{"formula": "monoclinic gallia", "case": "complex of a N dopant on an O site and an O-site vacancy (N_O–V_O), charge 0, spin 1/2, on the O site with 3 Ga at a mean 1.91 Å and the O site with 4 Ga at a mean 2.01 Å, about Cs symmetry, nucleus: O with 3 Ga at 1.84 to 1.94 Å, 3.48 Å from the atom with the most spin, mean of 2 alike", "xc": "PBEsol on HSE06 geometries", "remark": "this charge is never the stable one", "Fermi contact hyperfine coupling a_iso of ¹⁷O [MHz]": -10.0, "anisotropic ¹⁷O hyperfine coupling constant b (A∥ = a + 2b) [MHz]": -1.06, "¹⁷O CQ [MHz]": 6.54, "spin density integrated over the atom's Voronoi cell [electrons]": 0.011}
{"formula": "anatase titania", "case": "Cu dopant on a Ti site (Cu_Ti), charge +2, spin 5/2, about Cs symmetry, nucleus: O with 3 Ti at 1.91 to 2.03 Å, 3.88 Å from the atom with the most spin, mean of 2 alike", "xc": "PBEsol on HSE06 geometries", "remark": "a lower, rearranged state exists", "Fermi contact hyperfine coupling a_iso of ¹⁷O [MHz]": -1.71, "anisotropic ¹⁷O hyperfine coupling constant b (A∥ = a + 2b) [MHz]": -2.26, "¹⁷O CQ [MHz]": 1.15, "spin density integrated over the atom's Voronoi cell [electrons]": 0.081}
{"formula": "monoclinic hafnium dioxide", "case": "Mn dopant on a Hf site (Mn_Hf), charge -1, spin 2, about C1 symmetry, nucleus: O with 3 Hf at 2.08 to 2.18 Å and 1 Mn at 2.26 Å, 2.26 Å from the atom with the most spin", "xc": "PBEsol on HSE06 geometries", "Fermi contact hyperfine coupling a_iso of ¹⁷O [MHz]": -11.5, "anisotropic ¹⁷O hyperfine coupling constant b (A∥ = a + 2b) [MHz]": -1.84, "¹⁷O CQ [MHz]": -0.99, "spin density integrated over the atom's Voronoi cell [electrons]": 0.057}
{"formula": "bixbyite indium sesquioxide", "sg": "Ia-3", "case": "Ca dopant on an In site (Ca_In), charge 0, spin 1/2, on the In site with 6 O at a mean 2.18 Å, about C1 symmetry, nucleus: O with 4 In at 2.13 to 2.29 Å, 2.73 Å from the atom with the most spin", "xc": "PBEsol on HSE06 geometries", "remark": "a lower, rearranged state exists", "Fermi contact hyperfine coupling a_iso of ¹⁷O [MHz]": -6.14, "anisotropic ¹⁷O hyperfine coupling constant b (A∥ = a + 2b) [MHz]": -20.9, "¹⁷O CQ [MHz]": -1.62, "spin density integrated over the atom's Voronoi cell [electrons]": 0.131}
{"formula": "GaInO4Zn", "sg": "P2/m", "case": "technetium-for-gallium substitution, Ga and Zn ordered in rows, charge +2, spin 1, about Cs symmetry, nucleus: O with 1 Tc at 1.78 Å and 2 Zn at 2.09 Å, 1.78 Å from the atom with the most spin", "xc": "HSE06", "Fermi contact hyperfine coupling a_iso of ¹⁷O [MHz]": -4.18, "anisotropic ¹⁷O hyperfine coupling constant b (A∥ = a + 2b) [MHz]": -11.8, "¹⁷O CQ [MHz]": 5.75, "EFG asymmetry (Vxx − Vyy)/Vzz": 0.46, "spin density integrated over the atom's Voronoi cell [electrons]": 0.109, "atomic s spin population ρs (PAW sphere) [electrons]": 0.001}
{"formula": "α-quartz SiO2", "sg": "P3221", "case": "Ga on Si's site next to P on Si's site, charge -1, spin 1/2, about C1 symmetry, nucleus: O with 1 Si at 1.61 Å and 1 P at 1.70 Å, 1.7 Å from the atom with the most spin", "xc": "DD-PBE0 on HSE06 geometries", "remark": "this charge is never the stable one", "Fermi contact hyperfine coupling a_iso of ¹⁷O [MHz]": -163, "anisotropic ¹⁷O hyperfine coupling constant b (A∥ = a + 2b) [MHz]": -28.0, "¹⁷O CQ [MHz]": -6.00, "spin density integrated over the atom's Voronoi cell [electrons]": 0.175}
{"formula": "HfZrO4", "sg": "Pc", "case": "Ti on Hf's site, polar orthorhombic phase, Hf and Zr in alternate (001) planes, charge +2, spin 1, about C1 symmetry, nucleus: O with 2 Zr at 2.02 to 2.26 Å and 1 Hf at 2.12 Å, 2.68 Å from the atom with the most spin", "xc": "r2SCAN on HSE06 geometries", "remark": "a lower, rearranged state exists; in a test radical the isotropic part was over 25% off the all-electron value", "Fermi contact hyperfine coupling a_iso of ¹⁷O [MHz]": -5.99, "anisotropic ¹⁷O hyperfine coupling constant b (A∥ = a + 2b) [MHz]": -5.47}
{"formula": "theta-aluminium oxide", "case": "N dopant on an O site (N_O), charge 0, spin 1/2, on the O site with 3 Al at a mean 1.79 Å, about Cs symmetry, nucleus: O with 3 Al at 1.75 to 1.87 Å, 2.85 Å from the atom with the most spin, mean of 2 alike", "xc": "HSE06", "Fermi contact hyperfine coupling a_iso of ¹⁷O [MHz]": -2.15, "anisotropic ¹⁷O hyperfine coupling constant b (A∥ = a + 2b) [MHz]": -2.27, "¹⁷O CQ [MHz]": 2.95, "EFG asymmetry (Vxx − Vyy)/Vzz": 0.14, "spin density integrated over the atom's Voronoi cell [electrons]": 0.011, "p-projected spin magnetization within the atom's PAW sphere [electrons]": 0.009}
{"formula": "Si2N2O", "sg": "Cmc21", "case": "B on Si's site next to interstitial H, charge -1, spin 1/2, about C1 symmetry, nucleus: O with 1 B at 1.48 Å and 1 Si at 1.60 Å, 2.29 Å from the atom with the most spin", "xc": "r2SCAN on HSE06 geometries", "remark": "this charge is never the stable one; in a test radical the isotropic part was over 25% off the all-electron value", "Fermi contact hyperfine coupling a_iso of ¹⁷O [MHz]": -26.4, "anisotropic ¹⁷O hyperfine coupling constant b (A∥ = a + 2b) [MHz]": -8.43}
{"formula": "3C-silicon carbide", "case": "complex of an O dopant on a C site and a Si-site vacancy (O_C–V_Si), 3C polytype, charge -1, spin 1/2, about Cs symmetry, nucleus: O with 3 Si at 1.83 Å, part of the defect, 3.5 Å from the atom with the most spin", "xc": "DD-PBE0 on HSE06 geometries", "Fermi contact hyperfine coupling a_iso of ¹⁷O [MHz]": 2.82, "anisotropic ¹⁷O hyperfine coupling constant b (A∥ = a + 2b) [MHz]": -0.28, "¹⁷O CQ [MHz]": 7.17, "spin density integrated over the atom's Voronoi cell [electrons]": 0.001}
{"formula": "wurtzite ZnO", "sg": "P63mc", "case": "interstitial N, charge +1, spin 1, about Cs symmetry, nucleus: O with 4 Zn at 1.92 to 1.98 Å, 2.95 Å from the atom with the most spin, mean of 2 alike", "xc": "DD-PBE0 on HSE06 geometries", "Fermi contact hyperfine coupling a_iso of ¹⁷O [MHz]": -5.00, "anisotropic ¹⁷O hyperfine coupling constant b (A∥ = a + 2b) [MHz]": -2.19, "¹⁷O CQ [MHz]": -0.97, "spin density integrated over the atom's Voronoi cell [electrons]": 0.024}
{"formula": "monoclinic ZrO2", "sg": "P21/c", "case": "interstitial N, charge +2, spin 1/2, about C1 symmetry, nucleus: O with 1 N at 1.35 Å and 3 Zr at 2.24 to 2.46 Å, 1.35 Å from the atom with the most spin", "xc": "r2SCAN on HSE06 geometries", "remark": "in a test radical the isotropic part was over 25% off the all-electron value", "Fermi contact hyperfine coupling a_iso of ¹⁷O [MHz]": -25.6, "anisotropic ¹⁷O hyperfine coupling constant b (A∥ = a + 2b) [MHz]": -26.4}